Al$_{2}$AsSb (space group P3m1, no. 156) / DFT (PBE) / length of lattice vector a: 4.215 Å / c-axis length: 6.948 Å / ρ$_{calc}$: 3.893 g/cc / mean nearest-neighbor separation: 2.544 Å
BaPd$_{2}$Sb$_{2}$ (space group P4/mmm, no. 123), under biaxial strain of +2% in the (001) plane / DFT (PBEsol) / average volume per atom: 25 Å³ per atom